According to r2SCAN+rVV10, a freestanding (101)-oriented monoclinic ZrO2 (P21/c) thin film with a thickness of 8 cation layers (3 H2O adsorbed on each surface per 42 Å² cell) (remark: not checked against measurements; sensitive to the arrangement of H; the k-mesh can miss a band edge) has an electron affinity E_vac − E_C (bulk E_C, avg. of both faces) of 2.04 eV.
At the one-shot HSE06 on r2SCAN+rVV10 orbitals and geometries level, a Pca2_1 HfO2 (111) slab in vacuum (5 cation layers) (polarization along c, HCl adsorbed on both sides, 3 per side per 45 Å² surface cell) (remark: not checked against measurements; sensitive to the arrangement of H; the k-mesh can miss a band edge) shows an electron affinity (positive polarization face) of 2.53 eV.
According to one-shot HSE06 on r2SCAN+rVV10 orbitals and geometries, a free-standing (001) film of 10 cation layers cut from rutile (P42/mnm) TiO2 (2×2 cell, with 2 × (3 O replaced by 2 N) on each face per 84 Å² cell) (remark: not checked against measurements; one-shot gaps come out too wide in this compound; the k-mesh can miss a band edge) has an E_vac − E_CBM at the surface with the higher vacuum level of 3.19 eV, a χ (surface with lower E_vac) of 2.77 eV and a calculated band-gap energy (counting any surface states) of 3.19 eV.
At the r2SCAN+rVV10 level, a free-standing (111) film of 5 cation layers cut from polar orthorhombic (Pca21) Hf0.5Zr0.5O2 (polar axis c, Hf and Zr in alternate planes, with 4 HF taken up on each face per 45 Å² cell) (remark: not checked against measurements; some molecules are loosely bound and turn easily; sensitive to the arrangement of H; the k-mesh can miss a band edge) shows an E_vac − E_CBM(bulk) at the positive polar face of 1.85 eV.
According to one-shot HSE06 on r2SCAN+rVV10 orbitals and geometries, a free-standing (110) film of 6 cation layers cut from rutile (P42/mnm) TiO2 (2×1 cell, bare, doped with 2 Sm for Ti and 1 O vacancy per 38 Å² cell, dopants in the second cation layer) (remark: not checked against measurements; one-shot gaps come out too wide in this compound; the k-mesh can miss a band edge; 4f levels left out) has an E_vac − E_CBM at the surface near the dopants of 4.64 eV, a surface electron affinity on the side of the slab furthest from the dopant atoms of 4.36 eV and a calculated band-gap energy (counting any surface states) of 4.03 eV.
According to HSE06 on r2SCAN+rVV10 geometries, a free-standing (0001) film of hexagonal La2O3, space group P-3m1, 4 cation layers thick (indexed with a = 3.9 Å, b = 3.9 Å, c = 6.1 Å, clean slab biaxially strained by -2%) (remark: not checked against measurements; the k-mesh can miss a band edge) has an electron affinity E_vac − E_C (bulk E_C, avg. of both faces) of 1.22 eV.
At the one-shot HSE06 on r2SCAN+rVV10 orbitals and geometries level, a free-standing fluorite (Fm-3m) CeO2(111) slab with 5 cation layers (3 HCl adsorbed on each surface per 51 Å² cell) (remark: not checked against measurements; sensitive to the arrangement of H; one-shot gaps come out too wide in this compound; the k-mesh can miss a band edge) shows an electron affinity E_vac − E_C (bulk E_C, avg. of both faces) of 4.53 eV.
At the r2SCAN+rVV10 level, an unsupported (0001) nanosheet of 10 cation layers taken from the wurtzite polymorph of ZnO (P6_3mc) (2×2 periodicity, ion pairs adsorbed at 2 per 36 Å², OH⁻ on the positive side and H⁺ on the negative side) (remark: not checked against measurements; sensitive to the arrangement of H; the k-mesh can miss a band edge) shows an E_vac − E_CBM(bulk) at the positive polar face of 3.36 eV and an electron affinity from the bulk CBM at the negative polar surface of 3.43 eV.